| Compound | Case | Method | Remark | Result |
|---|---|---|---|---|
| polar orthorhombic HfO$_{2}$ with both Si substitution (6.25% of cation sites) and uncompensated O-site vacancies (1.56% of O sites) | zero stress, single Hf$_{30}$Si$_{2}$O$_{63}$ SQS, single domain, axis 1 ∥ long axis, axis 3 ∥ P (fluorite reference) | HSE06 | not checked against measurements | d33 -3.6 pm/V; d31 -7.8 pm/V; d32 0.2 pm/V; d15 -12.8 pm/V; d24 6.6 pm/V; d33,f (clamped film, along c) -4.99 pm/V |
| yttrium-doped wurtzite AlN (33.3% of cation sites) | zero external stress, random alloy modelled by one Al$_{32}$Y$_{16}$N$_{48}$ SQS, no domain walls | GGA-PBEsol | the same calculation in r2SCAN+rVV10 missed its lab check | d33 21.0 pm/V; d31 -8.9 pm/V; d15 -5.8 pm/V; d33,f (clamped film, along c) 10.75 pm/V |